Simulation summary

YCoF5 in C2/c by r²SCAN+U → average on-site force constant of Y 272 N/m, average on-site force constant of Co 221 N/m, average on-site force constant of F 109 N/m
Ba2YInSe5 in Cmc21 by r²SCAN+rVV10 → average on-site force constant of Ba 68 N/m, average on-site force constant of Y 117 N/m, average on-site force constant of In 138 N/m, average on-site force constant of Se 89 N/m
Sr4AsPBr2 in #10 by r²SCAN+rVV10 → average on-site force constant of Sr 74 N/m, average on-site force constant of As 98 N/m, average on-site force constant of P 94 N/m, average on-site force constant of Br 31 N/m
CaAsP2 in #2 by r2SCAN → average on-site force constant of Ca 67 N/m, average on-site force constant of As 140 N/m, average on-site force constant of P 171 N/m
CuCoAlO4 in P4122 by r²SCAN+U → average on-site force constant of Cu 307 N/m, average on-site force constant of Co 212 N/m, average on-site force constant of Al 300 N/m, average on-site force constant of O 235 N/m
Ca3CrN3 in #63 by r2SCAN → average on-site force constant of Ca 118 N/m, average on-site force constant of Cr 419 N/m, average on-site force constant of N 184 N/m
BaYFeO4 in #62 by r²SCAN+U → average on-site force constant of Ba 107 N/m, average on-site force constant of Y 240 N/m, average on-site force constant of Fe 262 N/m, average on-site force constant of O 152 N/m
RbMgBO3 in #198 by r2SCAN → average on-site force constant of Rb 53 N/m, average on-site force constant of Mg 150 N/m, average on-site force constant of B 667 N/m, average on-site force constant of O 310 N/m
MgMoF6 in R-3 by r²SCAN+U → average on-site force constant of Mg 180 N/m, average on-site force constant of Mo 608 N/m, average on-site force constant of F 127 N/m
1T-Gd2CCl2 by r²SCAN+rVV10 → average on-site force constant of Gd 163 N/m, average on-site force constant of C 115 N/m, average on-site force constant of Cl 71 N/m
NaY3SiS7 in P63 by r2SCAN → average on-site force constant of Na 88 N/m, average on-site force constant of Y 108 N/m, average on-site force constant of Si 305 N/m, average on-site force constant of S 132 N/m
CaRhTeO6 in #149 by r2SCAN → average on-site force constant of Ca 100 N/m, average on-site force constant of Rh 602 N/m, average on-site force constant of Te 638 N/m, average on-site force constant of O 229 N/m
Li2FeF5 in #15 by r²SCAN+U → average on-site force constant of Li 55 N/m, average on-site force constant of Fe 350 N/m, average on-site force constant of F 118 N/m
In2Ti2O7 in #12 by r2SCAN → average on-site force constant of In 249 N/m, average on-site force constant of Ti 499 N/m, average on-site force constant of O 217 N/m
Fe2AlB2 in Cmmm by r2SCAN → average on-site force constant of Fe 242 N/m, average on-site force constant of Al 168 N/m, average on-site force constant of B 263 N/m
CaMn3Cl8 in R-3m by r²SCAN+U+rVV10 → average on-site force constant of Ca 113 N/m, average on-site force constant of Mn 85 N/m, average on-site force constant of Cl 70 N/m
Gd4Zr3O12 in #2 by r2SCAN → average on-site force constant of Gd 239 N/m, average on-site force constant of Zr 323 N/m, average on-site force constant of O 179 N/m
Zr3Fe2Si3 in #63 by r2SCAN → average on-site force constant of Zr 165 N/m, average on-site force constant of Fe 169 N/m, average on-site force constant of Si 183 N/m
gadolinium gallium garnet (Gd3Ga5O12) by r2SCAN → average on-site force constant of Gd 219 N/m, average on-site force constant of Ga 324 N/m, average on-site force constant of O 216 N/m
Sr3VN3 in #63 by r2SCAN → average on-site force constant of Sr 100 N/m, average on-site force constant of V 457 N/m, average on-site force constant of N 166 N/m
Sr3Sc(BO3)3 in #148 by r2SCAN → average on-site force constant of Sr 116 N/m, average on-site force constant of Sc 267 N/m, average on-site force constant of B 618 N/m, average on-site force constant of O 301 N/m
SrNi2(PO4)2 in #2 by r²SCAN+U → average on-site force constant of Sr 106 N/m, average on-site force constant of Ni 196 N/m, average on-site force constant of P 990 N/m, average on-site force constant of O 336 N/m
BaZnBe2(BO3)2F2 in P-3 by r2SCAN → average on-site force constant of Ba 110 N/m, average on-site force constant of Zn 130 N/m, average on-site force constant of Be 271 N/m, average on-site force constant of B 638 N/m, average on-site force constant of O 364 N/m, average on-site force constant of F 120 N/m
RhPS4 in #2 by r²SCAN+rVV10 → average on-site force constant of Rh 258 N/m, average on-site force constant of P 365 N/m, average on-site force constant of S 170 N/m